Calculated properties

At the r2SCAN meta-GGA level, CaYPdPt [Amm2] shows a width of the hyperbolic frequency range of 0.00 eV and an average interband ε₂ between 800 and 2500 nm of 24.
Experiment gives InOF (Fddd) a density of 6.6 g/cm³. At the r2SCAN+rVV10 level, InOF [Pmmn] shows a distance to the convex hull of 70 meV/atom, a cohesive energy of 4.41 eV/atom and a density of 6.51 g cm⁻³.
According to r2SCAN meta-GGA, L12 YbAl<sub>3</sub> has a mean Bader charge on ytterbium atoms of 1.06 e and a mean Bader charge on aluminum atoms of -0.35 e.
According to r2SCAN+U+rVV10, MnSO<sub>3</sub>·3H<sub>2</sub>O [P2<sub>1</sub>2<sub>1</sub>2<sub>1</sub>] has a calculated band gap of 4.89 eV.
At the r2SCAN+rVV10 level, Y<sub>2</sub>BiSe [R-3m] shows an yttrium 4d density of states at the Fermi energy per eV per yttrium atom of 0.67, a bismuth 6s density of states at the Fermi energy per eV per bismuth atom of 0.005, a bismuth 6p density of states at the Fermi energy per eV per bismuth atom of 0.13 and a selenium 4p density of states at the Fermi energy per eV per selenium atom of 0.060.
According to r2SCAN meta-GGA, Y<sub>5</sub>SiS<sub>5</sub> [C2/m] has a R at λ = 450 nm of 20 %, a R at λ = 550 nm of 22 %, a R at λ = 633 nm of 27 % and a R at λ = 650 nm of 27 %.
According to r2SCAN+rVV10, C<sub>12</sub>N<sub>2</sub>Br<sub>2</sub>F<sub>8</sub> [P2<sub>1</sub>/c] has an effective mass of electrons of 11.00 m₀.
At the r2SCAN+rVV10 level, C<sub>30</sub>H<sub>24</sub>CdN<sub>4</sub>O<sub>8</sub> [P-1] shows a shear modulus of 7.0 GPa, an elastic modulus of 18.5 GPa, a Poisson coefficient of 0.33, a density of 1.73 g cm⁻³, an inverse volume compressibility of 12.6 GPa and a universal anisotropy of 12.
According to r2SCAN meta-GGA, CaCoZnP [P4/nmm] has a site-resolved magnetic moment (Co) of 0.51 Bohr magnetons.
At the r2SCAN meta-GGA level, Mo<sub>15</sub>S<sub>19</sub> [P6<sub>3</sub>/m] shows a density of 4.81 g cm⁻³.
At the r2SCAN meta-GGA level, CrRh<sub>4</sub> [I4/mmm] shows an absorption cross section per particle volume (C<sub>abs</sub>/V) for a small sphere immersed in water, 400 to 700 nm of 7.8 μm²/μm³ and an absorption cross section per particle volume (C<sub>abs</sub>/V) for a small sphere immersed in water, 700 to 1350 nm of 1.8 μm²/μm³.
According to r2SCAN meta-GGA, Na<sub>2</sub>Pt<sub>3</sub>In [R-3m] has a dip position in the reflection spectrum of 440 nm and a reflectivity at the dip wavelength of 53 %.